Ti5NbCo4 in P4/mmm, tetragonal by DFT (r2SCAN) → Im ε_inter at ħω = 3 eV 25, Im ε_inter at ħω = 5 eV 9.2